Calculated properties

We ran r2SCAN meta-GGA on tetragonal Ba₄O₁₂SnZr₃ [P4/mmm] and found that its mean electron mass is 0.59 electron masses. We ran DFT (PBE) on orthorhombic In₂O₅Sn [Pnma] and found that its mean electron mass is 0.20 electron masses.